{"compound": "α-cristobalite SiO₂(101) surface with 4.9 single silanol groups per nm²", "system": "band of the twist of SiH2 bonded to I and O (mixed with the rock of SiH2 bonded to I and O; one mode per cell) at the reacting site after the step O-H* + SiH2I2 → O-SiH2I* + HI, supercell cross-section 1.6 nm²", "method": "rev-vdW-DF2", "remark": "such values missed their lab check in r2SCAN+rVV10; the product may have lower forms", "harmonic vibrational wavenumber ν̃ [1/cm]": 700}
{"compound": "monoclinic Ga₂O₃", "system": "C(O)–C(O) complex, charge -1, at a 3-fold site of O, Ci but nearly C2h symmetry, local vibrational mode: the only one, mainly a stretch of C-C", "method": "RPBE at r²SCAN's lattice", "remark": "its lab check passed, but had no case like this", "ω_harm [1/cm]": 1120}
{"compound": "HfSiO₄", "space_group": "No. 141", "system": "Hᵢ–P(Si) complex, charge 0, Cs symmetry, local vibrational mode: the 2nd highest of 6, a bend or wag of H across its bond to P", "method": "r²SCAN", "ω_harm [1/cm]": 1534, "¹⁸O-labelled mode wavenumber in the harmonic approximation (label replacing one ¹⁶O at 1.63 Å from the P of the defect) [1/cm]": 1532}
{"compound": "dimerized Si(100) slab (2×1 reconstruction, one terminal H per dimer atom)", "system": "band of the symmetric C-H stretch of CH2 bonded to C and Si (mixed with the C-H stretch of CH2 bonded to two C; one mode per cell) at the reacting site after the step Si-H* + Si(nPr)(OMe)3 → Si-Si(nPr)(OMe)2* + MeOH, supercell cross-section 1.2 nm²", "method": "r²SCAN+rVV10", "remark": "the product may have lower forms", "harmonic vibrational wavenumber ν̃ [1/cm]": 2995, "Morse estimate of the anharmonic vibrational wave number [1/cm]": 2864, "harmonic band position after H → D exchange [1/cm]": 2178}
{"compound": "β-Si₃N₄(0001) with NH₂ and NH coverages of 6.0 and 6.0 nm⁻²", "system": "loss peak (mostly the antisymmetric N-H stretch of weakly hydrogen-bonded NH2 bonded to Si) in the infrared difference spectrum (after less before, reacting groups only, field normal to the surface, 20 cm-1 line width) of the step N-H* + HfCp(NMe2)3 → N-Hf(C5H5)(NMe2)2* + HNMe2, supercell cross-section 1.5 nm²", "method": "r²SCAN+rVV10", "remark": "such values missed their lab check in r2SCAN+rVV10; the product may have lower forms", "harmonic vibrational wavenumber ν̃ [1/cm]": 3604}
{"compound": "gaseous MoBr3", "system": "name: molybdenum tribromide", "method": "ωB97X-D3(BJ)", "harmonic frequency ω_1 (of 6 modes, lowest first) [1/cm]": 50, "harmonic frequency ω_2 (of 6 modes, lowest first) [1/cm]": 64, "harmonic frequency ω_3 (of 6 modes, lowest first) [1/cm]": 64, "harmonic frequency ω_4 (of 6 modes, lowest first) [1/cm]": 245, "harmonic frequency ω_5 (of 6 modes, lowest first) [1/cm]": 348, "harmonic frequency ω_6 (of 6 modes, lowest first) [1/cm]": 348}
{"compound": "β-SiC", "system": "B(Si)–Al(Si) complex, 3C polytype, charge 0, Cs symmetry, local vibrational mode: the only one, mostly of atoms other than the defect's B, in a phonon gap", "method": "HSE06 at r²SCAN's lattice", "remark": "its lab check passed, but had no case like this", "ω_harm [1/cm]": 709}
{"compound": "clean Si0.75Ge0.25(001)-2×1", "system": "band of the umbrella of GeH3 bonded to Si (one mode per cell) at the reacting site after the step GeH4(g) → GeH3* + H* (at the two atoms of one dimer (bare Si and bare Si)), supercell cross-section 2.4 nm²", "method": "r²SCAN+rVV10", "remark": "the product may have lower forms", "harmonic vibrational wavenumber ν̃ [1/cm]": 773, "harmonic band position after H → D exchange [1/cm]": 554}
{"compound": "clean AlN(10-10)", "system": "band of the free N-H stretch of weakly hydrogen-bonded NH2 bonded to Al and N (one mode per cell) at the reacting site after the step N2H4(g) → N2H3* + H* (at two bonded surface atoms (bare Al and bare N)), supercell cross-section 1.2 nm²", "method": "r²SCAN+rVV10", "remark": "the product may have lower forms", "harmonic vibrational wavenumber ν̃ [1/cm]": 3436, "harmonic band position after H → D exchange [1/cm]": 2523}
{"compound": "HfZrO₄", "space_group": "No. 7", "system": "Hᵢ–C(O) complex, polar orthorhombic phase, Hf and Zr in alternate (001) planes, charge +1, at a 3-fold site of O, C1 symmetry, local vibrational mode: the 3rd highest of 4, a bend or wag of H across its bond to C", "method": "RPBE at r²SCAN's lattice", "remark": "the structure may be metastable in r2SCAN", "ω_harm [1/cm]": 857}
{"compound": "ferroelectric orthorhombic HfO₂", "system": "Ti(Hf)–C(O) complex, charge -2, at a 4-fold site of O, C1 symmetry, local vibrational mode: the only one, mainly a stretch of Ti-C", "method": "HSE06 at r²SCAN's lattice", "remark": "its lab check passed, but had no case like this", "ω_harm [1/cm]": 918}
{"compound": "gaseous Pt(CO)⁺", "system": "doublet, cation of: carbonylplatinum", "method": "ωB97X-D3(BJ)", "harmonic frequency ω_1 (of 4 modes, lowest first) [1/cm]": 373, "harmonic frequency ω_2 (of 4 modes, lowest first) [1/cm]": 375, "harmonic frequency ω_3 (of 4 modes, lowest first) [1/cm]": 456, "harmonic frequency ω_4 (of 4 modes, lowest first) [1/cm]": 2308}
{"compound": "Ge(100)-(2×1), with one OH and one H on each dimer, and every OH on the same side of the row", "system": "band of the bend of OH bonded to Ge (3 modes per cell) at the reacting site before the step O-H* + Hf(NEtMe)4 → O-Hf(NEtMe)3* + HNEtMe, 1.3 nm² cell", "method": "rev-vdW-DF2", "harmonic freq. (intensity-weighted avg.) [1/cm]": 913}
{"compound": "hydroxylated α-Al₂O₃(0001) surface with 15.3 bridging OH groups per nm²", "system": "band of the O-H stretch of hydrogen-bonded OH bonded to two Al and Hf (the lower in wavenumber of 2 such; one mode per cell) at the reacting site after the step O-HfCl3* + H2O → O-HfCl2(OH)* + HCl (earlier: HfCl4 binds at O-H and loses Cl as HCl), supercell cross-section 1.4 nm²", "method": "rev-vdW-DF2", "remark": "such values missed their lab check in r2SCAN+rVV10; the product may have lower forms", "harmonic vibrational wavenumber ν̃ [1/cm]": 3203}